We ran PET-OMat-S+D3(BJ) (machine-learned potential) on Ga3AlIn2N6 [P31m] and found that its c44 is 75.96 GPa, its νH is 0.268, its empirical-model Hv is 13.16 GPa, its longitudinal sound velocity vl (polycrystalline) is 6.754 km/s, its transverse elastic wave velocity in the polycrystal is 3.801 km/s and its Debye temperature from elastic constants is 540.8 K.
When MgZnSc4O8 [F-43m] is calculated with GGA-PBEsol, the c44 is 91.12 GPa.
We ran PET-OMat-S (machine-learned potential) on SnSi4C5 [P3m1] and found that its c44 is 135.9 GPa.
We ran GGA-PBEsol on Cd3Hg3SSe5 [P3m1] and found that its c44 is 12.29 GPa, its νH is 0.375, its longitudinal sound velocity vl (polycrystalline) is 3.268 km/s, its transverse elastic wave velocity in the polycrystal is 1.463 km/s and its Debye temperature from elastic constants is 161.7 K.
When Cs2AuInCl6 [P4/mmm] is calculated with PET-OMAD-S (machine-learned potential), the c44 is 8.80 GPa.
We ran PET-OMAD-S+D3(BJ) (machine-learned potential) on ScInN2 [R-3m] and found that its c44 is 108.1 GPa, its νH is 0.245, its longitudinal sound velocity vl (polycrystalline) is 7.306 km/s, its transverse elastic wave velocity in the polycrystal is 4.244 km/s and its Debye temperature from elastic constants is 619.9 K.
When fcc Al is calculated with GGA-PBEsol, the c44 is 39.19 GPa, the νH is 0.314, the longitudinal sound velocity vl (polycrystalline) is 6.827 km/s, the transverse elastic wave velocity in the polycrystal is 3.552 km/s and the Debye temperature from elastic constants is 468.0 K. In the lab, Al (Fm-3m) shows a C44 of 28.4 GPa (cubic, single crystal), a Poisson's ratio of 0.33 (fcc), a longitudinal speed of sound of 6.4 km/s (plate (bulk) velocity), a transverse speed of sound of 3.08 km/s (polycrystal, 293 K) and a Debye temperature of 428 K (low-temperature value).
We ran PET-OMAD-S (machine-learned potential) on Lu4IrAuAg2 [R-3m] and found that its c44 is 31.98 GPa.
When NbCrAlC [P63mc] is calculated with MACE-MPA-0 (machine-learned potential), the c44 is 113.4 GPa, the νH is 0.270, the longitudinal sound velocity vl (polycrystalline) is 7.237 km/s, the transverse elastic wave velocity in the polycrystal is 4.061 km/s and the Debye temperature from elastic constants is 572.3 K.
We ran PET-OMat-S (machine-learned potential) on MoTiN2 [P4/mmm] and found that its c44 is 40.75 GPa, its νH is 0.364, its longitudinal sound velocity vl (polycrystalline) is 7.353 km/s, its transverse elastic wave velocity in the polycrystal is 3.395 km/s and its Debye temperature from elastic constants is 531.1 K.
When Al2AsSb [P-4m2] is calculated with PET-OMat-S (machine-learned potential), the c44 is 41.87 GPa, the νH is 0.260, the empirical-model Hv is 4.946 GPa, the longitudinal sound velocity vl (polycrystalline) is 5.099 km/s, the transverse elastic wave velocity in the polycrystal is 2.903 km/s and the Debye temperature from elastic constants is 321.1 K.
We ran Stillinger-Weber (force field) on Cd3STe2 [P3m1] and found that its c44 is 22.43 GPa, its νH is 0.283, its longitudinal sound velocity vl (polycrystalline) is 3.765 km/s, its transverse elastic wave velocity in the polycrystal is 2.071 km/s and its Debye temperature from elastic constants is 219.4 K.
We ran PET-OMAD-S (machine-learned potential) on CuSbS2 [R-3m] and found that its c44 is 24.73 GPa, its νH is 0.382, its longitudinal sound velocity vl (polycrystalline) is 4.472 km/s, its transverse elastic wave velocity in the polycrystal is 1.954 km/s and its Debye temperature from elastic constants is 250.7 K. In experiments on CuSbS2 (Pnma), the longitudinal speed of sound is 3.13 km/s (single crystal, ultrasound).
We ran r²SCAN+rVV10 on PbHgTe2 [P4/mmm] and found that its c44 is 10.02 GPa, its νH is 0.336, its longitudinal sound velocity vl (polycrystalline) is 2.825 km/s, its transverse elastic wave velocity in the polycrystal is 1.403 km/s and its Debye temperature from elastic constants is 149.0 K.
We ran MACE-MPA-0 (machine-learned potential) on Zr3Sn3N8 [R3] and found that its c44 is 23.07 GPa, its νH is 0.385, its longitudinal sound velocity vl (polycrystalline) is 4.805 km/s, its transverse elastic wave velocity in the polycrystal is 2.082 km/s and its Debye temperature from elastic constants is 278.0 K.
We ran MEAM (force field) on Pt2Cu3 [R-3m] and found that its c44 is 48.10 GPa, its νH is 0.367, its longitudinal sound velocity vl (polycrystalline) is 4.285 km/s, its transverse elastic wave velocity in the polycrystal is 1.965 km/s and its Debye temperature from elastic constants is 277.4 K.
When BaCaSn2O6 [P4/mmm] is calculated with SevenNet-0 (machine-learned potential), the c44 is 59.39 GPa, the νH is 0.275, the longitudinal sound velocity vl (polycrystalline) is 6.234 km/s, the transverse elastic wave velocity in the polycrystal is 3.471 km/s and the Debye temperature from elastic constants is 476.9 K.
When wurtzite ZnTe [P63mc] is calculated with PET-OMat-S (machine-learned potential), the c44 is 17.46 GPa, the νH is 0.281, the longitudinal sound velocity vl (polycrystalline) is 3.558 km/s, the transverse elastic wave velocity in the polycrystal is 1.966 km/s and the Debye temperature from elastic constants is 210.9 K. When ZnTe (F-43m) is measured, the Poisson's ratio is 0.31 and the longitudinal speed of sound is 3.8 km/s (298 K). When ZnTe (zincblende, F-43m) is measured, the Debye temperature is 223 K (from elastic constants, low-temperature limit).
We ran SevenNet-0 (machine-learned potential) on Li2Ag4O3 [P-3m1] and found that its c44 is 11.22 GPa.
When LiIrIn2 [Fm-3m] is calculated with vdW-DF-cx, the c44 is 73.49 GPa, the νH is 0.343, the longitudinal sound velocity vl (polycrystalline) is 3.984 km/s, the transverse elastic wave velocity in the polycrystal is 1.948 km/s and the Debye temperature from elastic constants is 252.1 K.
We ran GGA-PBE on CuWMoAl [F-43m] and found that its c44 is 93.68 GPa, its direction-averaged Drude plasma frequency is 5.268 eV, its directionally averaged resistivity–mean free path product is 9.830 10⁻¹⁶ Ω m² and its νH is 0.399.
When TiCo3Al2 [P-3m1] is calculated with PET-OMat-S (machine-learned potential), the c44 is 62.89 GPa.
When In8Se5S3 [P3m1] is calculated with MACE-MPA-0+D3(BJ) (machine-learned potential), the c44 is 9.29 GPa.
We ran PET-OMat-S (machine-learned potential) on B2NP [R3m] and found that its c44 is 185.8 GPa, its νH is 0.163, its empirical-model Hv is 28.33 GPa, its longitudinal sound velocity vl (polycrystalline) is 12.18 km/s, its transverse elastic wave velocity in the polycrystal is 7.729 km/s and its Debye temperature from elastic constants is 1226 K.